When osmium impurity atoms dissolved in hexagonal HfB2 (hafnium diboride) in P6/mmm, No. 191 (chemical-potential range limited by precipitation of the pure elements or by vacancies forming spontaneously, without other compounds as competing phases) is calculated with optB86b-vdW on r²SCAN geometries (remark: the same calculation in r2SCAN missed its lab check; may not be converged with the cell's size; this route is in doubt), the activation energy for Hf-vacancy-mediated diffusion at equilibrium under Hf-rich conditions, referenced to the most stable site is 9.50 eV and the activation energy for Hf-vacancy-mediated diffusion at equilibrium under B-rich conditions, referenced to the most stable site is 6.38 eV.